formula  case  theory  remark  log10 of the uptake rate on Mo(110) over that on Ta2O5 (150 °C)  log10 of the uptake rate on Mo(110) over that on Ta2O5 (250 °C)  log10 of the uptake rate on Mo(110) over that on Ta2O5 (350 °C)
clean Mo(110) surface versus an a-Ta$_2$O$_5$ surface with 4.7 OH groups per nm²  initial uptake of dicarbonyl(methylcyclopentadienyl)(nitrosyl)molybdenum with no inhibitor, precursor gas at 10 Pa  transition-state theory on r²SCAN+rVV10 (no better than guessing on published processes)  this method missed its lab check on sticking probabilities; first steps on ideal surfaces, not a film's selectivity; one patch of a glass that a learned potential made; the slab has a lower form; this approach missed its lab check on selectivity; uptake on Mo(110) may be too high; uptake on Ta2O5 may be too high  5.0  5.2  5.2